Computed values

At the r²SCAN level, magnesium zirconium oxide (Mg6ZrO8) in Fm-3m, cubic shows a formation energy per atom of -3.05 eV/atom. According to LDA, BaGa3Al4 intermetallic in P4/mmm, tetragonal has a formation energy per atom of -0.24 eV/atom. At the PBEsol level, HfZrCO in P4/mmm shows a formation energy per atom of -1.77 eV/atom. At the AM05 level, zirconium molybdenum vanadium silicide (ZrMo2VSi4) in Pmm2, orthorhombic (remark: doubtful: it includes the strain energy of another functional's geometry) shows a formation energy per atom of -0.37 eV/atom. According to PBEsol, potassium iridium selenide (KIrSe2) in R3m, rhombohedral has a formation energy per atom of -0.63 eV/atom. At the r2SCAN-L level, BGaIn2P4 in Pmm2, orthorhombic (remark: doubtful: it includes the strain energy of another functional's geometry) shows a formation energy per atom of -0.19 eV/atom. According to HSE06, AsGe4Sb3Sr2 in Cm, monoclinic has a formation energy per atom of -0.33 eV/atom. According to PBEsol, S3Se2TeZn6 in P31m, trigonal has a formation energy per atom of -0.67 eV/atom. At the HSE06 level, CaFH2Rb in P4/mmm, tetragonal shows a formation energy per atom of -1.48 eV/atom. At the r2SCAN-L level, RhCu2Al3 intermetallic in P4/mmm, tetragonal shows a formation energy per atom of -0.48 eV/atom. According to PBEsol, CdS3Si in R-3, rhombohedral has a formation energy per atom of -0.57 eV/atom. According to PBEsol, lithium indium sulfide (LiInS2) in I4_1/amd, tetragonal has a formation energy per atom of -0.89 eV/atom. At the mBEEF level, sodium tin chloride (NaSnCl3) in R3c, rhombohedral shows a formation energy per atom of -1.51 eV/atom. According to HSE06, hafnium titanium nitride (HfTi3N4) in Pmmm, orthorhombic (remark: doubtful: it includes the strain energy of another functional's geometry) has a formation energy per atom of -1.79 eV/atom. At the r²SCAN level, CdV2O6 in Amm2 shows a formation energy per atom of -2.20 eV/atom. At the r²SCAN level, Cl4F2K2Si in C2/m, monoclinic shows a formation energy per atom of -2.30 eV/atom.